Computed values

Within DFT (r2SCAN), the Frank partial at the edge of a vacancy-type faulted loop in germanium (Fd-3m) ((111) stacking fault bounded by 1/3⟨111⟩ partials running along ⟨110⟩, minimum-energy core found, arrayed dipoles with a core-to-core spacing of 16 Å) (remark: not checked against measurements; the cell has little or no gap, so it may not be converged) is found to have a shortest Ge–Ge bond in the dislocation core of 2.38 Å and an upper limit of the germanium–germanium bond lengths at the core of 2.67 Å.